Computed values

## Zn(C2H5)2 on acac-precovered Ru(0001) (2.5 acac/nm²), 1.59 nm² cell, acac: acetylacetonate
r2SCAN+rVV10//rev-vdW-DF2 results
remark: the same calculation in rev-vdW-DF2 missed its lab check on clean surfaces; an adsorbed state may be short-lived; only a state on top of the layer, and a chemisorbed one may have been missed
ΔE_ads (negative for stable adsorption): -0.58 eV

## adsorbed CH3 on Me-amd-precovered (2.5 nm⁻²) Rh(111), 1.57 nm² cell, Me-amd: N,N'-dimethylacetamidinate
optB88-vdW//rev-vdW-DF2 results
remark: the same calculation in rev-vdW-DF2 missed its lab check on clean surfaces
ΔE_ads (negative for stable adsorption): -1.96 eV

## N2* on PhEt-covered Mo(110) (1.7 PhEt nm⁻²), 1.75 nm² cell, PhEt: ethylbenzene
optB88-vdW//rev-vdW-DF2 results
remark: the same calculation in rev-vdW-DF2 missed its lab check on clean surfaces; the search may have missed a lower arrangement of the layer
ΔE_ads (negative for stable adsorption): -1.53 eV

## HI adsorbed on Ir(111) with a precoverage of 7.8 CO nm⁻², slab area 1.03 × 10⁻¹⁴ cm² per cell
optB88-vdW//rev-vdW-DF2 results
remark: the same calculation in rev-vdW-DF2 missed its lab check on clean surfaces; the layer rearranges into a higher form than its reference, and a lower one may exist; an adsorbed state may be short-lived
ΔE_ads (negative for stable adsorption): -0.34 eV
change in adsorbate binding energy from the clean surface (positive = weakened, negative = strengthened): 0.36 eV